formula	symmetry	case	functional	remark	result
Zr4Zn3Al	#123	neutral antisite Al on the Zn sublattice (AlZn) (site 1 of 2), 32 atoms per supercell	HSE06 hybrid DFT	-	density of states within about 0.4 eV of the Fermi energy 0.536 states/eV per atom
Hf3ZrO	#221	substitutional N on the O site (NO), dopant: N, 25%	HSE06 hybrid DFT	-	density of states within about 0.4 eV of the Fermi energy 0.572 states/eV per atom
BaAgZn2	#160	(11-20) facet, 6.7 Å thick	DFT-LDA	-	workfunction 2.65 eV
CaGeO3 perovskite	Pnma	V substituting for Ge, 1 in 8	AM05	-	net magnetic moment of the simulation cell (spin only) 1 μ_B; maximum atom-resolved spin moment 0.908 μ_B
Ni2AgSi	-	(110) film, ≈8-Å-thick layer, indices in the ordered crystal's lattice basis	HSE06 hybrid DFT	-	density of states within about 0.2 eV of the Fermi energy 0.304 states/eV per atom
ordered Hg0.25Zn0.75S0.25Te0.75	#156	(11-20) facet, 10.6 Å thick	HSE06 hybrid DFT	-	CBM depth below vacuum 3.62 eV
ZrIn2Al	#139	-	DFT (PBEsol)	without LO-TO splitting	top zone-centre optical mode 276 cm-1
orthorhombic calcium titanate	#62	substitutional Cu on the Ca site (CuCa), substituted fraction x = 1/8	DFT (PBEsol)	-	net magnetic moment of the simulation cell (spin only) 1 μ_B; maximum atom-resolved spin moment 0.568 μ_B
MnCo4Ni4	-	(100) film, about 11 Å thick (on the ordered crystal's own axes), with Pd for the outermost Ni	DFT (PBEsol)	-	workfunction 4.66 eV
Cu4Sn3Bi	#25	-	DFT (PBEsol)	-	density of states within about 0.4 eV of the Fermi energy 0.356 states/eV per atom
Ir3Ni7	#12	(110) facet, 10.4 Å thick	HSE06 hybrid DFT	-	workfunction 4.85 eV
Ag6Al	#148	neutral missing Ag atom (VAg), 28 atoms per supercell	LAK	-	density of states within about 0.4 eV of the Fermi energy 0.275 states/eV per atom
Co2Ag3Cu2	#8	neutral antisite Ag on the Co sublattice (AgCo) (next to 5 Ag, 2 Co and 5 Cu), 35 atoms per supercell	SCAN+rVV10	doubtful: the cells may be in different spin or electronic states, so their differences needn't come from the stated change	density of states within about 0.4 eV of the Fermi energy 0.349 states/eV per atom; spin polarization ratio near the Fermi energy -23.09 %; net magnetic moment of the simulation cell (spin only) 16.82 μ_B; maximum atom-resolved spin moment 1.955 μ_B
ordered Hf0.6Zr0.4Se1.4Te0.6	#156	substitutional S on the Se site (SSe) (site 6 of 7), substituted fraction x = 1/21	HSE06+D3(BJ)	-	density of states within about 0.4 eV of the Fermi energy 0.141 states/eV per atom
Ta8Pd	I4/mmm	-	DFT (PBEsol)	-	density of states within about 0.4 eV of the Fermi energy 0.846 states/eV per atom
Ti3CN2	#63	(001) facet, 8.5 Å thick	HSE06 hybrid DFT	-	density of states within about 0.2 eV of the Fermi energy 0.238 states/eV per atom